compound; symmetry; system; theory; remark; result
orthorhombic Cd2S3Zn; Imm2; neutral missing Zn atom (V_Zn), 30-atom supercell; vdW-DF-cx; doubtful: the moment doesn't fit the electron count, so bands are partly filled on this k-mesh; "total spin magnetic moment of the cell 1.002 Bohr magnetons; maximum spin magnetic moment on a single atom 0.175 Bohr magnetons"
trigonal BeCdHgSe3; P3m1; Ga dopant on a Be site (Ga_Be), 1 out of 4; AM05; doubtful: the moment doesn't fit the electron count, so bands are partly filled on this k-mesh; "total spin magnetic moment of the cell 0.666 Bohr magnetons; maximum spin magnetic moment on a single atom 0.171 Bohr magnetons"
monoclinic CdO8W2Zn; P2; N dopant on an O site (N_O) (site 2 of 4), 6.25% N doping; DFT (PBE); -; total spin magnetic moment of the cell 0.998 Bohr magnetons
rhombohedral AlAsInP; R3m; neutral missing In atom (V_In), 28-atom supercell; DFT-LDA; doubtful: the moment doesn't fit the electron count, so bands are partly filled on this k-mesh; "total spin magnetic moment of the cell 0.778 Bohr magnetons; maximum spin magnetic moment on a single atom 0.490 Bohr magnetons"
2H-CSi; P63mc; N dopant on a C site (N_C), 1 out of 18; DFT (PBE); doubtful; "total spin magnetic moment of the cell 0.000 Bohr magnetons; maximum spin magnetic moment on a single atom 0.000 Bohr magnetons"
rhombohedral HfS8Sn3; R-3m; Bi dopant on a S site (Bi_S) (next to 3 Sn), 1 out of 32; DFT (PBE); doubtful; "total spin magnetic moment of the cell 0.470 Bohr magnetons; maximum spin magnetic moment on a single atom 0.026 Bohr magnetons"
AlIn2GaAs4; P-42m; Fe substituting for In, 1 in 8; r2SCAN meta-GGA; -; "total spin magnetic moment of the cell 5.002 Bohr magnetons; maximum spin magnetic moment on a single atom 3.599 Bohr magnetons"
Bi2Sb2SeTe5; -; neutral Te-on-Bi antisite (next to 1 Se and 5 Te) in a sheet, 20-atom cell; HSE06 hybrid DFT; doubtful; "total spin magnetic moment of the cell 0.500 Bohr magnetons; maximum spin magnetic moment on a single atom 0.147 Bohr magnetons"